HNMe2 adsorbed on β-Si3N4(10-10) with 4.5 NH2 and 4.5 NH per nm², coverage 0.76 per nm², intact by r²SCAN+rVV10 => shortest hydrogen bond (N-H···N, from the surface's H to the acceptor) 2.15 Å
O3 adsorbed on hydroxylated MgO(111), with 13.1 bridging OH per nm², molecularly adsorbed at 1.09 per nm² by r²SCAN+rVV10 (remark: the gap nearly closes, so it's sensitive to the cell and method) => shortest hydrogen bond (O-H···O, from the surface's H to the acceptor) 1.99 Å, largest change in O-O bond length on adsorption 0.044 Å